Computed values

[r2SCAN meta-GGA] Rh-Cd-In compound Rh2Cd3In (Fmmm): average distance from Cd to its 4 nearest neighbors = 2.735 Å
[r2SCAN meta-GGA] Ga4BAs5 (I-4m2), uniaxially strained by -1% along [100]: energy relative to the unstrained structure = 0.911 meV per atom, uniaxial stress (+ tensile, − compressive) = -1.416 GPa